[DFT (r2SCAN)] Ca₆As₃P (Cm), in the Sr₆As₃P lattice: calculated energy band gap = 1.3 eV
[DFT (r2SCAN)] ZnLa₂C₂ (I4/mmm): calculated energy band gap = 0.0 eV
[hybrid DFT (HSE06)] Li₂MgY₃S₆ (C2/m), shear strain of +2.25% between the [001] and [010] directions: calculated energy band gap = 0.0 eV
[hybrid DFT (HSE06)] Fe₅In (Cmmm): calculated energy band gap = 0.0 eV
[hybrid DFT (HSE06)] AuAg₂Te₂ (C2/m), +2.4% isotropic strain within the (010) plane: calculated energy band gap = 0.0 eV
[rev-vdW-DF2] AlSeCl (Pmmn), under 0.5 GPa (remark: doubtful: two programs disagree under rev-vdW-DF2): calculated energy band gap = 1.1 eV
[HSE06+D3] ReMoVSe₅Te (Cm): calculated energy band gap = 1.2 eV
[MVS] CuAuAl₂S₄ (I4̄), under 2 GPa: calculated energy band gap = 2.3 eV
[PBEsol+DMFT] ReFe₅Ni (R3m): calculated energy band gap = 0.0 eV
[hybrid DFT (HSE06)] AgAlGeS4 (P1): calculated energy band gap = 1.2 eV
[hybrid DFT (HSE06)] Y₄C₃ (I4̄3d): calculated energy band gap = 1.2 eV
[HSE06+D3(BJ)] Nb₃TeI₇ (P3m1), +1.6% strain along the [112̄0] axis, no transverse cell relaxation: calculated energy band gap = 1.2 eV
[r²SCAN+rVV10] InAlWO6 (P-31c): calculated energy band gap = 2.9 eV
[mBEEF] Ag₂GeSiTe₄ (Fmm2): calculated energy band gap = 0.2 eV
[DD-r²SCANH] Bi2S2Se (R-3m): calculated energy band gap = 1.4 eV
[hybrid DFT (HSE06)] IrRhZnAl (P4₂/mmc): calculated energy band gap = 0.0 eV